With r2SCAN+rVV10, we obtain for the removal of one surface atom as CH4(g) on H-adsorbed diamond(100) (θ = 7.9 H/nm², clean starting surface: 2×1, symmetric dimers) (A = 1.01 nm² per surface cell) (remark: not checked against measurements; an upper bound; r2SCAN+rVV10's magnetism here may be an artefact) a removal energy at the easiest site found, with any ligands taken from the surface of 9.46 eV. Calculations on a regular Si-Si bond plus added hydrogen in the near-interface region of SiO₂-covered Si(001) (model 3) (d_int = 1.6 Å (in Si, from interface #1)) with HSE06 hybrid DFT (remark: one site in one model; the passivant doesn't stay bonded at the defect; the defect moves or rebonds away from this site; not checked against measurements) yield a hydrogen binding energy relative to its interstitial position 8.3 Å into the silicon (Fermi energy at the centre of the Si band gap, positive if favourable) of 0.94 eV and a hydrogen binding energy relative to its interstitial position 8.3 Å into the silicon (Fermi energy at the conduction-band minimum of Si, positive if favourable) of 0.87 eV. With r2SCAN meta-GGA, we obtain for a free-standing 0.59 nm diameter [100] nanowire of RhSi (space group P213) (10 atoms per repeat, as Rh5Si5) (remark: not checked against measurements; partly reconstructed from the ideal cut) an energy per atom relative to the bulk crystal at 0 K of 0.893 eV/atom and an excess energy normalized by the nominal surface area at 0 K of 1.64 J/m². Calculations on CH₃C(CH₂)NH₂* dissociation to CH₃C(CH)NH₂* + H* on the NiAl(110) surface exposing both Al and Ni with rev-vdW-DF2 yield a C-H separation at the saddle point for the dissociating bond of 1.73 Å, a magnitude of the imaginary frequency at the transition state in the rigid-slab approximation of 733 cm⁻¹, a q_Bader(ads) at the TS of -0.91 e and a ZPE correction to the forward barrier of -0.16 eV. Calculations on the etch step (*O)3SiH + HCl(g) → (*O)2SiHCl + *OH (HCl breaking the Si-O back bond) on α-cristobalite SiO2(101) with 4.9 single silanols per nm² (1.63 nm² cell) with r2SCAN+rVV10 (remark: charges from the smooth valence density) yield a Bader charge QB (reacting Si, TS) of 3.02 e, a Bader charge QB (reacting O, TS) of -1.52 e, a Bader charge QB (reacting Cl, TS) of -0.75 e and a Bader charge QB (reacting H, TS) of 0.68 e. Calculations on a short-circuited Al(111)/wurtzite Al₀.₆₇Sc₀.₃₃N(0001)/Al(111) capacitor (8 cation planes thick, ordered alloy with zigzag chains of the rarer cation, fcc Al strained to fit the film, abrupt single-domain model, with 1/3 N removed for each outermost cation at its top interface, polarized toward the top interface) with RPBE on r2SCAN+rVV10 geometries (remark: not checked against measurements; an electrode reconstructed; an electrode reconstructed in the reference capacitor) yield a change in electron barrier height at the top interface relative to the stoichiometric interface of -0.57 eV. With HSE06 on r2SCAN+rVV10 geometries, we obtain for polar o-HfO₂ with 6.25% of the cations replaced by Ca and 3.12% of the O sites left vacant as compensation ((001) film, 0% epitaxial strain, one Hf₃₀Ca₂O₆₂ SQS supercell) (remark: not checked against measurements) a theoretical band gap (counting any defect levels) of 5.15 eV. Calculations on Ir(111) with adsorbed CHCHCHCCHCO with optB88-vdW//rev-vdW-DF2 (remark: the same calculation in rev-vdW-DF2 missed its lab check) yield a formation energy (gas-phase references: CH₄, H₂O, H₂) of 5.79 eV. With HSE06 hybrid DFT, we obtain for substitutional chlorine on the selenium site in cristobalite-like GeSe₂ (space group I4̄2d, no. 122) (remark: a further charge may be stable; this method missed its lab check) a maximum stable charge state of 1 e and a lower end of the stable charge-state range of -1 e. With r2SCAN+rVV10, we obtain for the reaction Si-O + NH3 → Si-NH2 + H-O of one molecule with one Si-O bond in amorphous-phase MgSiO₃ (product structure from scission of a representative 1.63 Å bond in a 125° Si–O–Si bridge, target Si originally bound to 4 O, departing O to 2 Si) (remark: a learned potential made the glass; other bonds change too) a separation between the Si under attack and the departing O of 3.37 Å, a Si(attacked)–N(molecule) distance of 1.77 Å, a N–H distance (N from the molecule, H the transferred atom) of 2.54 Å and a distance of the transferred hydrogen atom from the leaving oxygen atom of 0.97 Å. Calculations on the reaction Si-C + H2O → Si-OH + H-C of one molecule with one Si-C bond in amorphous SiCN:H dielectric whose H atomic fraction is 39% (represented by Si₃₆N₂₂C₂₈H₅₄) (for one 1.92 Å Si–C bond selected for low transition-state energy, attacked Si coordinated by 2 N and 2 C, leaving C by 1 H and 3 Si, at 93°, 102° and 146° to the breaking bond) with r2SCAN+rVV10 (remark: this method missed its lab check on reaction energies; the glass is a bond-switching model) yield a ΔG_rxn (25 °C, each gas at 1 bar) of -0.51 eV, a ΔG_rxn (400 °C, each gas at 1 bar) of 0.10 eV and a ΔG_rxn (900 °C, each gas at 1 bar) of 0.87 eV. With r2SCAN-D4//ωB97X-D3(BJ), we obtain for the gas-phase dissociative ionization e⁻ + Au(C2H4) → Au + C2H4⁺ + 2 e⁻ (remark: not checked against measurements) a thermochemical reaction threshold ΔE(0 K) of 10.98 eV. Calculations on a single gas-phase pair of neutral Cl and Ca atoms (lowest electronic state found, head-on collision, vs. center-of-mass energy) with scalar-relativistic r2SCAN (remark: not checked against measurements) yield a turning-point distance for a collision energy of 1 eV of 1.745 Å, a turning-point distance for a collision energy of 3 eV of 1.676 Å, a turning-point distance for a collision energy of 10 eV of 1.513 Å, a turning-point distance for a collision energy of 30 eV of 1.269 Å, a turning-point distance for a collision energy of 100 eV of 0.959 Å and a turning-point distance for a collision energy of 300 eV of 0.712 Å. With DD-RSH-CAM, we obtain for a tantalum interstitial defect in Ge (remark: an unsure finite-size correction; a lower state may be missing; this method missed its lab check on levels) a ZPL energy for hole capture by the 0 charge state of 0.51 eV. With transition-state theory on r2SCAN+rVV10 (no better than guessing on published processes), we obtain for the initial uptake of tetrakis(dimethylamido)hafnium after the inhibitor (dimethylamino)trimethylsilane (100 Pa; a full layer wherever it stays) on bare W(110) vs. monoclinic ZrO₂(1̄11) hydroxylated to 4.5 nm⁻² bridging OH (precursor partial pressure 10 Pa) (remark: this method missed its lab check on sticking probabilities; first steps on ideal surfaces, not a film's selectivity; this approach missed its lab check on selectivity; uptake on W(110) may be too high) a log10 of the relative uptake rate on W(110) versus ZrO₂ at 150 °C of 38.6. With PBEsol on HSE06 geometries, we obtain for F on C's site next to interstitial O in 4H-SiC (space group P63mc) (4H polytype, charge 0, spin 1/2, on the quasi-cubic site of C, about Cs symmetry, nucleus: C with 4 Si at 1.87 to 1.89 Å, 4.54 Å from the atom with the most spin, mean of 2 alike) (remark: probably depends on the cell's size) an isotropic HFCC for ¹³C of 17.0 MHz, an anisotropic ¹³C HFC A_aniso (A∥ = A_iso + 2A_aniso) of 0.42 MHz and a net spin within the atom's Voronoi cell of 0.007 electrons.